Computed values

a Si dangling bond (backed by three Si) near the interface of SiO2 on Si(001) (model 3) (0.8 Å into the Si from interface 2, total charge +1, reaction: Si-H + H in a bond of the channel → bare Si + H2) was studied in HISS (remark: one path at one site in one model; the H2 is bound to the site; the reactants have a lower arrangement; the same calculation in HSE06 missed its lab check), where its energy of the initial state with respect to a lone neutral dangling bond, a free H₂ molecule and a hole at the Si VBM equals -0.59 eV.
Within HSE06, Si dangling bond with two Si and one O back bonds near the Si(001)/HfO₂ interface (0.4 Å into the Si from interface 1, the upper (001) face of Si against HfO2, total charge +1, reaction: Si-H + H on an anion → bare Si + H2) (remark: one path at one site in one model; this method missed its lab check) is found to have an energy of the initial state with respect to a lone neutral dangling bond, a free H₂ molecule and a hole at the Si VBM of -2.53 eV.